Simulation summary

## Co9Nb2Ta, film with its surfaces parallel to the (0001) planes, about 12 Å thick (on the ordered crystal's own axes), with Al for the outermost Co
HSE results
average DOS within approximately ±0.2 eV of the Fermi level: 0.288 states/eV per atom
electron spin polarization in an energy window around E_F: 9.19 %
largest single-site spin moment (m_max): 1.605 μB